Relaxed structures from a DFT study of these cases:
- an As vacancy with added NH near the interface of Al2O3 on As-terminated In0.5Ga0.5As(001)
- an As vacancy near the interface of Al2O3 on As-terminated In0.5Ga0.5As(001)

They can include metastable forms and reference structures, such as a clean host or a free molecule. Learned potentials proposed many of the starting structures, and made any amorphous part.

A periodic cell (Al58As55Ga24H5In24NO81, charge -1), relaxed in r2SCAN:
248
Lattice="11.849 0 0 0 11.7451 0 -0.5169 -0.4714 31.2563" pbc="T T T"
As 0.97 0.74 0.223
As 7.941 2.07 0.201
As 4.144 4.702 0.179
As 8.131 7.724 0.257
As 10.656 4.811 0.404
H 5.25 5.726 0.378
As 0.676 6.481 0.492
As 3.493 9.344 0.611
As 9.616 9.686 0.644
In 11.819 2.739 1.586
In 5.804 8.704 1.577
Ga 2.672 11.449 1.614
In 5.736 2.93 1.685
Ga 8.534 -0.008 1.753
Ga 2.641 5.691 1.906
Ga 9.022 5.918 1.873
In 11.706 8.588 1.904
As 4.131 1.282 3.039
As 10.1 1.363 3.135
As 7.405 4.394 3.137
As 4.201 7.168 3.206
As 7.276 10.152 3.236
As 1.439 4.097 3.324
As 1.418 10.113 3.325
As 10.155 7.258 3.539
Ga 8.709 2.806 4.62
Ga 2.868 2.698 4.717
In 5.736 5.696 4.732
Ga 2.829 8.616 4.716
In 5.68 11.64 4.685
In 11.612 11.596 4.711
In 11.742 5.622 4.823
Ga 8.676 8.723 4.813
As 7.351 1.331 6.133
As 1.445 1.268 6.187
As 4.199 4.168 6.213
As 10.05 4.197 6.211
As 1.484 7.155 6.221
As 7.316 7.193 6.217
As 4.155 10.118 6.196
As 10.072 10.147 6.254
In 5.792 2.734 7.719
In 11.695 2.748 7.68
Ga 2.825 5.663 7.668
Ga 8.704 5.713 7.679
In 11.701 8.624 7.693
In 5.745 8.661 7.717
Ga 2.79 11.549 7.697
Ga 8.7 11.62 7.667
As 10.081 1.29 9.149
As 1.443 4.235 9.149
As 4.17 7.122 9.147
As 4.184 1.253 9.182
As 7.357 4.248 9.179
As 10.084 7.16 9.165
As 1.449 10.082 9.188
As 7.37 10.138 9.155
Ga 2.808 2.754 10.62
Ga 8.736 2.767 10.628
Ga 2.821 8.565 10.643
Ga 8.728 8.664 10.646
In -0.167 11.571 10.641
In -0.168 5.683 10.658
In 5.729 5.677 10.689
In 5.797 11.551 10.706
As 1.429 1.323 12.083
As 7.382 1.347 12.148
As 10.129 4.151 12.123
As 1.429 7.139 12.139
As 7.337 7.184 12.098
As 4.241 9.975 12.107
As 10.096 10.133 12.138
As 4.137 4.183 12.168
Ga 2.843 11.521 13.405
Ga 8.707 5.662 13.473
Ga 8.782 -0.077 13.639
In -0.129 8.671 13.613
In -0.111 2.748 13.712
In 5.736 2.723 13.7
Ga 2.717 5.61 13.658
In 5.814 8.57 13.768
As 10.083 7.082 14.901
As 4.107 1.106 15.002
As 1.507 10.229 14.972
As 7.385 4.274 15.057
As 4.111 7 15.122
As 7.509 10.159 15.071
As 10.257 1.248 15.275
As 1.482 4.104 15.301
Ga 2.873 8.733 16.389
Ga 8.781 2.847 16.498
In -0.265 5.686 16.505
Ga 8.959 8.602 16.485
In 5.646 11.339 16.53
In 5.778 5.598 16.707
Ga 2.687 2.17 16.761
In 0.207 -0.144 16.866
As 6.8 7.888 17.414
As 0.809 7.865 17.57
H 8.441 0.278 17.767
As 7.333 1.31 17.763
N 1.643 1.113 17.933
As 4.53 3.352 17.898
As 10.832 9.462 18.051
As 9.935 4.512 18.227
As 4.139 9.912 18.159
H 3.041 10.968 18.22
H 1.216 7.57 19
Al 2.927 4.016 19.418
O 9.585 -0.244 19.728
O 1.335 4.732 19.715
Al 1.501 1.107 19.778
Al -0.224 3.78 19.826
O 6.806 5.912 19.819
Al 6.88 7.885 19.812
O -0.073 2.005 19.92
Al 8.562 5.748 19.911
O 6.896 9.659 20.105
O 4.525 0.457 20.229
Al 7.458 1.751 20.17
O 8.729 7.505 20.384
Al 10.384 1.06 20.47
Al 4.5 2.114 20.509
O 9.117 2.339 20.515
O 3.758 5.228 20.527
Al 8.287 10.686 20.49
Al 5.572 10.874 20.538
O 2.651 2.52 20.556
O 6.151 2.86 20.658
O 7.101 0.188 20.948
Al 5.416 5.808 20.872
O 1.099 -0.141 20.976
Al 2.074 5.899 21.012
O 5.406 7.577 21.033
O 2.588 7.573 21.374
O 11.107 3.908 21.559
O 8.701 4.993 21.551
O 0.343 6.447 21.587
Al 9.822 8.271 21.605
O -0.336 8.952 21.776
Al 4.101 8.392 21.944
O 9.086 9.886 21.855
Al 9.303 3.367 21.976
O 4.701 10.107 21.96
O 10.509 0.752 22.244
Al 0.647 10.482 22.205
Al 1.042 7.926 22.345
O 4.383 2.725 22.361
Al 6.144 3.364 22.402
O 1.935 4.768 22.44
O 6.2 5.181 22.393
O 7.776 2.605 22.636
Al 2.662 3.172 22.568
Al 0.147 5.029 22.588
Al 7.9 5.945 22.863
O 9.288 7.188 22.955
O 1.912 9.483 22.953
O 1.228 2.401 23.241
Al 9.741 10.868 23.169
Al 11.388 1.882 23.297
Al 4.785 11.035 23.516
O 10.084 3.039 23.639
O 5.87 0.794 23.704
O 4.076 7.778 23.658
O 11.433 10.769 23.739
O 8.472 0.045 23.966
Al 7.463 1.497 23.962
O 1.204 7.384 24.049
O 3.513 0.559 24.063
O 7.075 7.112 24.181
O 6.059 3.2 24.259
O 8.289 4.902 24.34
O 11.427 5.217 24.283
O 6.126 10.056 24.318
Al 4.606 1.993 24.372
Al 2.559 8.64 24.499
O 9.068 9.463 24.5
O 3.199 3.314 24.551
Al 8.806 7.739 24.585
Al 5.369 7.226 24.718
O 3.758 10.017 24.795
Al 9.933 4.34 24.856
Al 7.715 10.466 24.91
O -0.058 1.441 24.98
Al 6.644 4.666 25.041
Al 1.53 2.418 25.143
O 5.085 5.526 25.218
Al -0.133 -0.26 25.327
Al 0.798 6.15 25.264
Al 3.013 -0.259 25.62
Al 3.573 4.636 25.735
O 7.89 1.694 25.755
O 2.451 5.927 25.882
O 9.562 6.993 25.934
Al 5.311 9.881 25.933
O 1.347 10.767 25.891
O 2.444 1.327 26.242
O 4.929 1.992 26.212
O 0.973 3.691 26.198
O 5.313 8.123 26.262
O 2.238 8.472 26.271
O 10.315 0.046 26.426
O 9.846 3.489 26.4
Al 9.533 1.687 26.53
O 7.111 10.263 26.549
Al 6.545 2.359 26.707
O 6.801 4.126 26.694
O 4.405 11.133 26.836
O 0.295 6.743 26.865
Al 10.583 7.567 27.22
O 11.147 9.265 27.241
Al 1.14 9.581 27.3
O 3.502 3.882 27.393
Al 2.144 7.012 27.418
Al 3.498 2.061 27.483
Al 1.094 3.666 27.931
Al 10.628 10.848 27.941
Al 5.202 7.638 27.993
Al 9.684 3.722 28.245
O 3.827 6.546 28.198
Al 7.693 10.03 28.214
O 9.378 1.943 28.308
Al 6.747 4.867 28.293
O 0.466 11.156 28.344
O 6.897 2.052 28.378
O 6.585 6.603 28.386
O 8.409 8.477 28.355
O 1.852 2.149 28.586
O 11.342 4.112 28.648
O 1.782 8.469 28.619
Al 4.749 11.239 28.598
O 8.456 4.923 28.721
O 1.676 5.299 28.668
O 4.708 9.174 28.743
O 9.051 11.128 28.677
O 10.347 6.763 28.812
O 4.452 1.359 28.852
Al 3.607 4.907 28.922
O 6.548 11.194 28.957
Al 7.997 0.825 29.149
Al 8.438 6.868 29.072
O 5.415 4.119 29.169
O 2.982 11.053 29.16
Al 1.56 0.477 29.32
Al -0.085 5.731 29.331
Al 3.069 9.289 29.554
Al 5.666 2.375 29.656
H 9.524 9.426 30.471

A periodic cell (Al58As55Ga24H5In24NO81, charge -1), relaxed in r2SCAN:
248
Lattice="11.849 0 0 0 11.7451 0 -0.5169 -0.4714 31.2563" pbc="T T T"
As 0.943 0.757 0.22
As 7.933 2.075 0.221
As 4.135 4.721 0.203
As 8.115 7.745 0.256
As 10.646 4.845 0.405
H 5.241 5.747 0.398
As 0.667 6.51 0.488
As 3.468 9.367 0.63
As 9.594 9.71 0.644
In 11.803 2.766 1.571
In 5.787 8.727 1.567
Ga 2.65 11.481 1.61
In 5.719 2.956 1.687
Ga 8.515 0.016 1.752
Ga 2.619 5.723 1.906
Ga 9.004 5.952 1.868
In 11.691 8.619 1.891
As 4.102 1.319 3.032
As 10.078 1.399 3.122
As 7.383 4.429 3.128
As 4.176 7.202 3.198
As 7.245 10.186 3.224
As 1.41 4.13 3.313
As 1.391 10.149 3.317
As 10.131 7.299 3.528
Ga 8.684 2.844 4.6
In 5.649 -0.069 4.667
Ga 2.837 2.738 4.701
In 5.708 5.731 4.716
Ga 2.8 8.653 4.699
In 11.584 11.637 4.693
In 11.711 5.657 4.802
Ga 8.644 8.765 4.79
As 7.315 1.376 6.107
As 1.407 1.317 6.166
As 4.158 4.217 6.192
As 10.013 4.243 6.191
As 1.445 7.2 6.196
As 7.274 7.245 6.194
As 4.119 10.163 6.176
As 10.03 10.197 6.227
Ga 8.662 -0.072 7.638
Ga 2.78 5.712 7.639
Ga 8.659 5.766 7.642
In 5.752 2.782 7.681
In 11.657 2.798 7.657
In 5.706 8.714 7.697
In 11.654 8.673 7.65
Ga 2.751 11.601 7.662
As 4.134 1.315 9.141
As 10.036 1.344 9.121
As 1.394 4.295 9.124
As 7.309 4.304 9.135
As 4.11 7.183 9.115
As 10.029 7.223 9.122
As 1.39 10.145 9.137
As 7.326 10.204 9.13
In 11.642 -0.115 10.606
Ga 2.761 2.81 10.582
Ga 8.685 2.832 10.58
In 5.673 5.731 10.632
In 11.612 5.746 10.611
Ga 2.741 8.632 10.587
Ga 8.686 8.73 10.609
In 5.752 -0.11 10.662
As 1.371 1.397 12.05
As 7.284 7.237 12.032
As 4.16 10.063 12.018
As 7.331 1.435 12.11
As 4.095 4.238 12.119
As 10.061 4.219 12.077
As 1.332 7.225 12.089
As 10.065 10.192 12.108
Ga 2.8 -0.142 13.356
Ga 8.636 5.716 13.425
Ga 2.62 5.665 13.54
Ga 8.772 0.025 13.565
In 5.725 8.647 13.623
In -0.208 8.725 13.639
In -0.186 2.825 13.666
In 5.714 2.825 13.687
As 4.028 1.235 14.94
As 9.932 7.143 14.896
As 1.48 10.308 14.94
As 7.378 10.283 14.898
As 3.989 7.11 14.953
As 7.31 4.423 15.085
As 10.184 1.338 15.233
As 1.385 4.247 15.214
Ga 2.84 8.807 16.344
Ga 8.768 8.814 16.315
In 5.612 -0.227 16.416
Ga 8.728 2.946 16.49
In 11.503 5.793 16.503
In 5.469 5.679 16.591
Ga 2.624 2.412 16.666
In 0.202 -0.044 16.819
As 6.561 7.942 17.513
As 0.695 8.005 17.521
H 8.424 0.323 17.711
As 7.317 1.359 17.747
N 1.621 1.328 17.8
As 4.553 3.462 17.757
As 4.676 9.546 17.914
As 10.61 9.56 17.86
As 10.002 4.483 18.253
H 0.842 10.903 18.838
H 1.006 7.729 18.977
Al 3.037 3.981 19.449
Al 1.247 0.596 19.508
O 9.539 -0.262 19.727
O 1.408 4.67 19.715
Al -0.098 3.628 19.799
O 6.894 5.895 19.83
O -0.091 1.838 19.85
Al 6.925 7.838 19.907
Al 8.653 5.704 19.965
O 4.52 0.367 20.191
Al 7.429 1.728 20.17
O 6.92 9.607 20.176
O 8.782 7.485 20.386
Al 10.335 1.029 20.482
O 9.09 2.325 20.5
O 3.827 5.263 20.504
Al 8.29 10.658 20.533
Al 5.587 10.819 20.568
Al 4.489 1.955 20.736
O 2.864 2.679 20.696
O 6.091 2.798 20.697
Al 5.482 5.762 20.875
O 7.085 0.16 20.954
Al 2.122 5.868 21.004
O 5.471 7.526 21.101
O 1.149 -0.097 21.184
O 2.616 7.547 21.387
O 11.194 3.78 21.539
O 8.781 4.954 21.595
O 0.375 6.386 21.59
Al 9.854 8.251 21.643
O -0.304 8.901 21.812
O 9.118 9.868 21.882
Al 9.343 3.302 21.988
Al 4.132 8.331 21.989
O 4.712 10.059 21.985
O 10.477 0.738 22.257
Al 0.684 10.431 22.287
O 6.257 5.121 22.395
Al 1.067 7.859 22.379
O 4.459 2.598 22.534
Al 2.72 3.167 22.535
Al 6.186 3.316 22.453
O 2.018 4.779 22.46
O 7.803 2.545 22.642
Al 0.213 4.944 22.577
Al 7.946 5.891 22.903
O 9.291 7.168 22.973
O 1.931 9.411 23.014
O 1.271 2.454 23.248
Al 9.759 10.873 23.19
Al 11.455 1.856 23.256
O 10.124 2.993 23.638
Al 4.798 10.978 23.561
O 4.104 7.726 23.697
O 5.904 0.724 23.785
O 11.437 10.739 23.773
O 8.48 0.017 23.997
Al 7.48 1.477 24.012
O 3.534 0.511 24.097
O 1.238 7.305 24.081
O 7.101 7.043 24.224
O 6.144 3.149 24.318
O -0.383 5.157 24.27
O 6.136 9.97 24.334
Al 4.626 1.954 24.401
O 8.339 4.852 24.367
Al 2.58 8.576 24.538
O 9.071 9.432 24.53
O 3.237 3.297 24.605
Al 8.82 7.713 24.611
Al 5.399 7.189 24.761
O 3.773 9.97 24.834
O 0.011 1.413 24.945
Al 9.985 4.28 24.859
Al 7.714 10.434 24.921
Al 1.572 2.419 25.14
Al 6.698 4.642 25.084
O 5.129 5.484 25.248
Al -0.1 -0.265 25.342
Al 0.842 6.051 25.288
Al 3.025 -0.288 25.649
O 7.917 1.662 25.8
Al 3.617 4.608 25.773
O 2.504 5.906 25.92
O 1.363 10.744 25.923
O 9.577 6.961 25.951
Al 5.32 9.846 25.963
O 4.945 1.969 26.247
O 0.994 3.702 26.197
O 2.458 1.31 26.259
O 5.334 8.089 26.302
O 2.248 8.443 26.305
O 10.361 0.053 26.45
O 9.882 3.454 26.418
Al 9.547 1.665 26.574
O 7.108 10.26 26.565
Al 6.563 2.338 26.729
O 6.835 4.102 26.736
O 0.319 6.688 26.876
O 4.417 11.106 26.862
Al 10.619 7.533 27.213
O 11.159 9.237 27.247
Al 1.151 9.555 27.322
O 3.517 3.858 27.434
Al 2.164 6.983 27.444
Al 3.51 2.037 27.502
Al 1.114 3.657 27.938
Al 10.639 10.82 27.95
Al 5.219 7.618 28.034
O 3.846 6.529 28.24
Al 7.692 10.026 28.227
O 9.389 1.937 28.347
Al 9.704 3.712 28.263
Al 6.766 4.842 28.333
O 6.905 2.031 28.402
O 6.601 6.578 28.417
O 8.393 8.472 28.376
O 0.472 11.119 28.371
O 1.852 2.132 28.594
O 1.784 8.44 28.645
Al 4.756 11.22 28.623
O 11.362 4.104 28.659
O 8.478 4.912 28.745
O 1.693 5.286 28.687
O 9.058 11.121 28.675
O 10.357 6.76 28.814
O 4.713 9.156 28.776
O 4.454 1.339 28.881
Al 3.622 4.89 28.954
O 6.554 11.181 28.987
Al 8.45 6.861 29.074
Al 8.009 0.814 29.172
O 5.429 4.099 29.206
O 2.982 11.037 29.173
Al 1.559 0.462 29.327
Al -0.071 5.729 29.328
Al 3.067 9.274 29.57
Al 5.674 2.352 29.673
H 9.494 9.454 30.471

A periodic cell (Al58As55Ga24H5In24NO81, charge +1), relaxed in r2SCAN:
248
Lattice="11.849 0 0 0 11.7451 0 -0.5169 -0.4714 31.2563" pbc="T T T"
As 0.914 0.711 0.216
As 7.975 2.07 0.217
As 4.155 4.723 0.229
As 8.121 7.745 0.255
As 10.662 4.851 0.436
H 5.267 5.742 0.419
As 0.687 6.517 0.548
As 3.461 9.331 0.624
As 9.61 9.701 0.642
In 11.813 2.746 1.566
In 5.787 8.727 1.567
Ga 2.646 11.452 1.599
In 5.736 2.933 1.692
Ga 8.535 0.01 1.75
Ga 2.643 5.715 1.937
Ga 9.007 5.945 1.881
In 11.687 8.623 1.925
As 4.109 1.294 3.02
As 10.096 1.386 3.127
As 7.397 4.411 3.13
As 4.198 7.197 3.213
As 7.264 10.173 3.219
As 1.426 4.103 3.314
As 1.409 10.138 3.331
As 10.133 7.286 3.544
Ga 8.702 2.829 4.599
Ga 2.856 2.714 4.697
In 5.727 5.716 4.717
Ga 2.819 8.64 4.706
In 11.6 11.627 4.696
In 5.663 11.66 4.654
In 11.728 5.637 4.793
Ga 8.653 8.755 4.797
As 7.331 1.357 6.101
As 1.43 1.295 6.172
As 4.176 4.199 6.188
As 10.032 4.227 6.19
As 1.463 7.178 6.192
As 7.293 7.225 6.2
As 4.144 10.148 6.177
As 10.049 10.185 6.231
Ga 8.679 -0.084 7.63
In 11.679 2.781 7.642
Ga 2.802 5.693 7.628
Ga 8.683 5.748 7.634
In 11.677 8.655 7.635
In 5.774 2.766 7.667
In 5.725 8.695 7.69
Ga 2.776 11.579 7.657
As 4.161 1.298 9.135
As 10.054 1.337 9.117
As 1.42 4.271 9.116
As 7.332 4.283 9.132
As 4.135 7.16 9.114
As 10.057 7.204 9.116
As 1.421 10.113 9.135
As 7.351 10.182 9.126
In 5.778 -0.129 10.641
In 11.668 -0.134 10.566
Ga 2.789 2.79 10.559
Ga 8.709 2.821 10.573
In 5.702 5.711 10.619
In 11.64 5.722 10.585
Ga 2.773 8.602 10.582
Ga 8.713 8.708 10.586
As 1.396 1.371 12.027
As 7.319 7.215 12.025
As 4.191 10.047 12.018
As 7.359 1.409 12.108
As 4.128 4.205 12.115
As 10.083 4.219 12.078
As 1.37 7.17 12.088
As 10.105 10.171 12.082
Ga 2.81 -0.166 13.325
Ga 8.666 5.717 13.432
Ga 8.8 -0.019 13.522
Ga 2.675 5.623 13.536
In -0.162 2.798 13.611
In 5.77 8.631 13.597
In -0.167 8.694 13.581
In 5.752 2.808 13.671
As 4.07 1.179 14.925
As 4.026 7.1 14.933
As 9.978 7.168 14.9
As 1.509 10.266 14.916
As 7.445 10.252 14.895
As 7.354 4.394 15.077
As 10.182 1.354 15.205
As 1.368 4.192 15.227
Ga 2.907 8.793 16.325
Ga 8.837 8.82 16.347
In 5.691 11.488 16.395
Ga 8.742 2.94 16.522
In 5.527 5.681 16.533
In 11.526 5.809 16.491
Ga 2.674 2.407 16.557
In 0.034 -0.152 16.663
As 6.63 7.93 17.505
As 0.791 7.978 17.537
H 2.475 0.235 17.616
As 4.547 3.487 17.718
H 8.454 0.314 17.77
N 1.757 0.945 17.799
As 7.335 1.343 17.762
As 4.74 9.528 17.9
As 10.736 9.532 17.985
As 9.977 4.554 18.217
H 1.11 7.672 18.985
Al 3.021 4.002 19.387
Al 1.503 1.108 19.702
O -0.032 2.057 19.67
O 1.426 4.738 19.711
Al -0.151 3.838 19.813
O 6.869 5.857 19.799
O 9.674 -0.249 19.852
Al 6.947 7.827 19.9
Al 8.614 5.628 19.974
O 4.532 0.32 20.223
Al 7.431 1.746 20.179
O 6.987 9.607 20.172
O 2.732 2.406 20.257
Al 10.419 1.183 20.398
O 9.07 2.41 20.378
O 8.778 7.416 20.372
O 3.814 5.184 20.538
Al 8.363 10.674 20.568
Al 5.655 10.814 20.587
Al 4.412 1.93 20.709
O 6.038 2.745 20.701
O 1.021 -0.103 20.909
Al 5.473 5.736 20.855
O 7.136 0.161 20.954
Al 2.136 5.886 21.015
O 5.481 7.507 21.07
O 2.647 7.571 21.37
O 11.209 3.909 21.546
O 8.751 4.884 21.596
O 0.386 6.461 21.566
Al 9.86 8.16 21.603
O -0.337 8.93 21.764
O 9.085 9.757 21.91
Al 9.405 3.201 22.004
Al 4.176 8.333 21.974
O 4.765 10.05 21.995
O 10.525 1.304 22.147
Al 0.606 10.5 22.145
Al 1.088 7.947 22.319
O 4.29 2.688 22.417
Al 6.156 3.287 22.432
O 6.227 5.099 22.369
O 1.981 4.837 22.5
O 7.806 2.507 22.624
Al 0.16 5.07 22.607
Al 7.904 5.844 22.868
O 1.88 9.533 22.928
Al 2.739 3.355 22.966
O 9.301 7.113 22.973
Al 11.413 2.085 23.386
O 1.284 2.498 23.416
Al 9.651 10.488 23.378
O 11.343 10.887 23.63
Al 4.798 10.996 23.558
O 5.898 0.761 23.694
O 10.107 3.226 23.734
O 4.084 7.761 23.681
Al 7.527 1.385 23.947
O 8.478 -0.111 23.982
O 1.233 7.424 24.031
O 3.549 0.543 24.118
O 7.056 7.105 24.16
O 6.048 3.173 24.261
O -0.36 5.282 24.31
O 8.245 4.919 24.4
O 6.115 10.024 24.39
Al 4.658 1.938 24.463
Al 2.55 8.663 24.5
Al 8.775 7.577 24.623
O 9.036 9.319 24.636
O 3.277 3.344 24.698
Al 5.371 7.207 24.75
O 3.75 10 24.811
O -0.116 1.486 25.048
Al 9.937 4.515 24.969
Al 7.684 10.394 25.024
Al 6.634 4.608 25.095
Al -0.163 -0.237 25.281
Al 1.494 2.402 25.295
O 5.11 5.513 25.273
Al 0.836 6.221 25.272
Al 3.002 -0.283 25.651
O 7.937 1.658 25.726
O 1.307 10.751 25.82
Al 3.615 4.665 25.874
O 2.463 5.928 25.914
O 9.616 6.788 25.917
Al 5.274 9.839 25.998
O 2.458 1.298 26.299
O 4.973 1.93 26.267
O 0.975 3.675 26.317
O 5.297 8.084 26.297
O 2.229 8.469 26.272
O 10.289 -0.003 26.392
O 9.846 3.529 26.449
Al 9.596 1.705 26.508
O 7.075 10.209 26.633
Al 6.601 2.292 26.735
O 6.801 4.063 26.737
O 0.307 6.752 26.874
O 4.376 11.095 26.879
Al 10.567 7.511 27.245
O 11.124 9.221 27.214
Al 1.115 9.558 27.282
O 3.538 3.853 27.476
Al 2.131 7.005 27.46
Al 3.519 2.028 27.555
Al 10.626 10.811 27.914
Al 1.091 3.638 28.041
Al 5.195 7.599 28.032
O 3.818 6.511 28.228
O 9.42 1.899 28.296
Al 9.694 3.691 28.288
Al 6.751 4.827 28.334
O 8.462 8.402 28.298
Al 7.705 9.962 28.28
O 0.472 11.123 28.304
O 6.936 1.98 28.398
O 6.583 6.567 28.407
O 1.876 2.114 28.642
O 1.768 8.461 28.619
Al 4.76 11.198 28.649
O 11.342 4.064 28.744
O 1.668 5.277 28.734
O 9.066 11.073 28.687
O 8.457 4.888 28.76
O 10.358 6.71 28.837
O 4.697 9.14 28.766
O 4.486 1.316 28.899
Al 3.609 4.887 29.004
O 6.561 11.126 29.024
Al 8.452 6.821 29.104
Al 8.041 0.776 29.175
O 5.445 4.069 29.228
O 2.979 11.032 29.191
Al 1.546 0.433 29.34
Al -0.096 5.689 29.421
Al 3.048 9.268 29.57
Al 5.715 2.327 29.686
H 9.547 9.427 30.476

A periodic cell (Al58As55Ga24H5In24NO81, charge -1), relaxed in r2SCAN:
248
Lattice="11.849 0 0 0 11.7451 0 -0.5169 -0.4714 31.2563" pbc="T T T"
As 3.944 4.675 0.043
As 1.008 0.595 0.281
As 8.204 7.616 0.307
As 8.794 1.653 0.415
As 10.653 4.706 0.432
H 5.237 5.382 0.387
As 0.644 6.394 0.518
As 3.59 9.346 0.611
As 9.751 9.513 0.691
In 6.359 2.54 1.197
In 5.901 8.642 1.547
In 11.698 2.553 1.563
Ga 2.843 11.474 1.637
Ga 2.646 5.623 1.841
Ga 9.074 5.79 1.938
In -0.015 8.506 1.929
Ga 8.867 11.532 1.902
As 4.399 1.32 2.894
As 7.471 4.184 3.052
As 4.263 7.087 3.145
As 1.467 3.979 3.245
As 7.38 10.05 3.266
As 1.553 10.06 3.32
As 10.279 1.221 3.395
As 10.242 7.182 3.55
Ga 3.025 2.656 4.562
Ga 8.799 2.737 4.642
In 5.826 5.569 4.591
In 5.751 11.597 4.602
Ga 2.939 8.543 4.676
In -0.012 5.517 4.772
Ga 8.746 8.629 4.81
In -0.03 11.477 4.842
As 7.406 1.257 6.127
As 1.636 1.249 6.181
As 4.269 4.133 6.156
As 10.126 4.16 6.223
As 1.555 7.093 6.179
As 7.362 7.083 6.168
As 4.252 10.072 6.165
As 10.139 10.061 6.274
In -0.055 2.689 7.603
In 5.845 2.693 7.645
Ga 2.895 5.618 7.602
Ga 8.768 5.675 7.636
In -0.078 8.543 7.647
In 5.823 8.595 7.643
Ga 8.768 11.574 7.631
Ga 2.912 11.51 7.661
As 10.145 1.272 9.113
As 1.503 4.199 9.112
As 7.4 4.212 9.136
As 4.213 7.1 9.111
As 10.127 7.13 9.147
As 1.509 10.046 9.132
As 7.422 10.094 9.126
As 4.255 1.242 9.17
Ga 2.859 2.731 10.562
Ga 8.785 2.758 10.56
In -0.132 5.639 10.579
In 5.773 5.65 10.609
Ga 2.85 8.543 10.577
Ga 8.786 8.649 10.59
In -0.103 11.542 10.554
In 5.865 11.543 10.639
As 1.451 1.321 12.036
As 7.374 7.167 12.036
As 4.252 10.002 12.033
As 7.428 1.356 12.114
As 4.182 4.163 12.125
As 10.138 4.165 12.092
As 1.429 7.113 12.091
As 10.164 10.129 12.094
Ga 2.863 11.537 13.332
Ga 8.719 5.674 13.435
Ga 8.861 -0.056 13.531
Ga 2.725 5.577 13.541
In -0.115 2.743 13.619
In -0.114 8.641 13.573
In 5.826 8.587 13.605
In 5.804 2.76 13.657
As 4.107 1.156 14.937
As 4.065 7.06 14.943
As 10.021 7.132 14.914
As 1.539 10.234 14.917
As 7.492 10.228 14.91
As 7.382 4.364 15.081
As 10.214 1.333 15.238
As 1.398 4.152 15.247
Ga 2.936 8.763 16.309
Ga 8.883 8.797 16.355
In 5.728 11.469 16.401
Ga 8.756 2.925 16.532
In 11.552 5.769 16.517
Ga 2.694 2.37 16.57
In 5.564 5.652 16.551
In 0.061 -0.186 16.669
As 0.826 7.946 17.547
As 6.648 7.926 17.51
H 2.486 0.212 17.652
H 8.465 0.328 17.788
N 1.765 0.925 17.814
As 7.347 1.351 17.791
As 4.54 3.472 17.76
As 4.743 9.511 17.883
As 10.777 9.503 18.001
As 9.944 4.572 18.26
H 1.156 7.652 18.996
Al 2.975 4.027 19.379
Al 1.507 1.095 19.717
O -0.048 2.03 19.717
O 1.374 4.737 19.715
O 9.612 -0.219 19.767
Al -0.192 3.813 19.831
O 6.838 5.923 19.827
Al 6.896 7.886 19.912
Al 8.588 5.732 19.987
O 4.536 0.382 20.19
Al 7.438 1.772 20.218
O 2.699 2.428 20.239
O 6.936 9.664 20.173
Al 10.421 1.124 20.444
O 8.739 7.511 20.385
O 9.102 2.378 20.503
O 3.772 5.239 20.502
Al 8.325 10.717 20.543
Al 4.415 2.008 20.633
Al 5.628 10.875 20.624
O 6.056 2.799 20.684
O 1.07 -0.137 20.905
Al 5.425 5.799 20.864
O 7.118 0.2 20.99
Al 2.092 5.923 20.996
O 5.421 7.571 21.07
O 2.595 7.606 21.351
O 0.339 6.465 21.546
O 11.156 3.878 21.57
O 8.716 4.993 21.618
Al 9.808 8.261 21.637
O 11.483 8.964 21.735
O 9.071 9.878 21.905
Al 9.295 3.34 22.017
Al 4.106 8.392 21.982
O 4.708 10.112 22.001
O 10.628 0.926 22.186
Al 0.564 10.529 22.181
O 4.267 2.78 22.34
Al 1.034 7.968 22.304
Al 6.085 3.346 22.428
O 6.177 5.156 22.373
O 1.963 4.885 22.484
O 7.739 2.595 22.645
Al 0.143 5.07 22.592
Al 2.725 3.397 22.938
Al 7.849 5.926 22.924
O 1.855 9.541 22.925
O 9.237 7.209 22.986
Al 11.408 2 23.304
O 1.24 2.575 23.34
Al 9.621 10.726 23.336
Al 4.738 11.056 23.574
O 5.827 0.828 23.722
O 10.055 3.099 23.676
O 4.038 7.786 23.677
O 11.337 10.773 23.733
O 8.43 0.078 24.018
Al 7.409 1.542 24.039
O 1.164 7.434 24.003
O 3.492 0.605 24.129
O 7.013 7.147 24.149
O 6.02 3.196 24.271
O 11.385 5.271 24.268
O 8.222 4.911 24.406
O 6.074 10.112 24.383
Al 2.494 8.684 24.507
Al 4.611 1.981 24.552
Al 8.709 7.749 24.616
O 8.958 9.485 24.568
O 3.253 3.388 24.67
Al 5.327 7.225 24.748
O 3.696 10.042 24.805
O -0.057 1.434 24.941
Al 9.903 4.388 24.911
Al 7.633 10.54 25.023
Al 1.44 2.431 25.241
Al 6.614 4.598 25.159
Al 0.748 6.228 25.238
Al -0.198 -0.24 25.328
O 5.089 5.528 25.293
Al 2.955 -0.236 25.667
O 2.389 5.971 25.85
O 7.766 1.668 25.872
Al 3.55 4.719 25.869
O 1.287 10.804 25.885
O 9.469 7.006 25.952
Al 5.242 9.894 25.995
O 0.876 3.727 26.222
O 2.412 1.368 26.274
O 4.909 2.046 26.34
O 5.271 8.136 26.262
O 2.16 8.511 26.267
O 10.255 0.101 26.417
O 9.78 3.501 26.429
Al 9.433 1.712 26.604
O 7.02 10.279 26.629
O 6.784 4.076 26.8
O 0.211 6.825 26.794
O 4.349 11.174 26.85
Al 6.498 2.322 26.988
Al 10.51 7.607 27.225
O 11.07 9.312 27.212
Al 1.068 9.624 27.318
Al 2.041 7.046 27.435
O 3.341 3.932 27.471
Al 3.38 2.114 27.576
Al 10.552 10.88 27.945
Al 1.044 3.743 27.959
Al 5.15 7.662 28
O 3.753 6.599 28.129
O 9.278 1.986 28.347
Al 9.627 3.749 28.316
Al 7.615 10.061 28.299
O 0.392 11.192 28.331
Al 6.693 4.904 28.37
O 6.535 6.642 28.396
O 8.351 8.509 28.396
O 1.736 2.176 28.604
O 1.552 5.448 28.611
O 1.707 8.51 28.623
Al 4.679 11.295 28.635
O 6.794 2.117 28.7
O 11.288 4.154 28.674
O 4.654 9.208 28.707
O 8.979 11.16 28.652
O 8.41 4.97 28.761
O 10.307 6.807 28.816
O 4.346 1.393 28.877
Al 3.52 5.037 29.002
O 6.468 11.233 29.032
O 5.285 4.229 29.136
Al 8.399 6.9 29.118
O 2.905 11.064 29.141
Al 7.956 0.831 29.328
Al 1.481 0.488 29.362
Al -0.155 5.772 29.385
Al 3.021 9.306 29.555
Al 5.359 2.531 29.846
H 9.588 9.371 30.52
